DFT results

According to DD-PBE0 on HSE06 geometries, a complex of Ga-site Si and Ga-site Li in wurtzite GaN [P6$_{3}$mc] (charge 0, spin 1/2, about Cs symmetry) has a total spin population on the Ga atoms of -0.01 electrons, a total spin population on the Li atoms of 0.02 electrons, a total spin population on the N atoms of 1.00 electrons and a total spin population on the Si atoms of 0.00 electrons.